First-principles data

At the r²SCAN level, Bi on Hf's site in HfZrO4 in P21 (an ordered alloy) shows a Bader charge of the Bi atom in charge state +1 of 2.63 e and a Bader charge of the Bi atom in charge state -1 of 2.05 e. According to r2SCAN+rVV10, Bi on Zn's site in MgZnSe2 in P-4m2 (an ordered alloy) (remark: this charge state isn't settled) has a Bader charge of the Bi atom in charge state +2 of 1.12 e.